Calculated properties

formula & symmetry & case & method & remark & result \\
\hline
TiNbAlC (titanium niobium aluminum carbide) & P-6m2 & (11-20) face, 4.6 Å slab & DFT-PBEsol & - & average DOS within approximately ±0.2 eV of the Fermi level 0.760 states/eV per atom \\
RuIr & P-6m2 & neutral H interstitial, 36-atom cell, Ir-rich & DFT (LDA) & doubtful: it includes the strain energy of another functional's geometry & defect formation energy 0.2 eV \\
Mg$_3$CdZn$_4$Se$_8$ (magnesium cadmium zinc selenide) & P3m1 & - & revPBE+D3(BJ) & - & hole eff. mass (directional harmonic avg.) 0.338 mₑ \\
KSbS$_2$(001) surface & C2/c & 5.8 Å slab & LAK & doubtful: it includes the strain energy of another functional's geometry & specific surface energy 0.2 J/m^2 \\
platinum disulfide & P-3m1 & 2D sheet, N = 5 layers & HSEsol & - & EA 5.0 eV \\
LaB$_4$C$_2$ & P4/mmm & - & SevenNet-0 (machine-learned potential) & - & V/N 10 Å³/atom \\
WTiO$_4$ (tungsten titanium oxide) & P-42$_1$m & - & PET-OMat-S (machine-learned potential) & doubtful: it relaxed to a cell whose proportions differ from the given one's by over 8% & V/N 12 Å³/atom \\
GeCSi$_6$ & R3 & - & DFT-r2SCAN & - & crystallographic density D$_x$ 3.269 g cm⁻³; average nearest-neighbor distance ⟨d$_{NN}$⟩ 2.134 angstrom; a-axis length 8.919 angstrom; unit cell dimension c 5.599 angstrom; avg. distance from Ge to its 4 NNs 2.277 angstrom; avg. distance from C to its 4 NNs 2.034 angstrom \\
ZrGe2SiO8 & Cmmm & - & DFT-r2SCAN & - & V/N 10 Å³/atom \\
Hf$_3$TiO$_8$ (hafnium titanium oxide) & Immm & - & DFT-PBEsol & - & crystallographic density D$_x$ 8.314 g cm⁻³; average nearest-neighbor distance ⟨d$_{NN}$⟩ 2.008 angstrom; a-axis length 6.276 angstrom; length of lattice vector b 6.727 angstrom; unit cell dimension c 6.730 angstrom; avg. distance from Ti to its 6 NNs 1.983 angstrom \\
GeSiO$_4$(100) surface & P-42$_1$m & 4.4 Å slab & DFT-PBE & - & computed min. direct gap 3.670 eV \\
trigonal Te & P3121 & (10-11) surface, 9.5 Å film & rSCAN & doubtful: it includes the strain energy of another functional's geometry & specific surface energy 0.2 J/m^2 \\